{"compound": "AgGa2Se4", "space_group": "P-42m", "system": "Au(Ag), 1 out of 4", "method": "DFT-PBEsol", "density of states within about 0.4 eV of the Fermi level [states/eV per atom]": 0.410}
{"compound": "Hf5Ti2C7", "space_group": "P-1", "system": "V(Hf)^{×} (site 3 of 3), supercell size: 42 atoms, reference: pure elements", "method": "DFT-PBEsol", "formation energy [eV]": 9.33}
{"compound": "CsCaInBr6", "space_group": "P312", "method": "DFT-PBEsol", "volume [Å³/atom]": 39.8}
{"compound": "Rb2Se5", "space_group": "C2/m", "method": "hybrid DFT (HSE06)", "lattice constant a [Å]": 11.14, "lattice constant b [Å]": 8.624, "lattice constant c [Å]": 5.179, "density [g/cm³]": 4.154, "mean distance to the nearest neighbour [Å]": 2.724, "β of the conventional cell [°]": 114.6}
{"compound": "LiRaAgAs2", "space_group": "I-4m2", "system": "(100) surface plane, slab thickness = 9.2 Å", "method": "hybrid DFT (HSE06)", "remark": "doubtful: it includes the strain energy of another functional's geometry", "surface energy [J/m2]": 0.72}
{"compound": "Zr2NiCu", "space_group": "P21/m", "system": "(001) surface plane, slab thickness = 5.9 Å", "method": "r²SCAN+rVV10+SOC", "density of states within about 0.2 eV of the Fermi level [states/eV per atom]": 1.009}
{"compound": "TaOsSb", "space_group": "F-43m", "method": "r²SCAN+SOC", "hole mass (harmonic mean over directions) [m_e]": 0.612}
{"compound": "LaRuSbO6", "space_group": "P312", "system": "(11-20) surface plane, slab thickness = 7.9 Å", "method": "N12", "magnetic moment [μB/atom]": 0.22}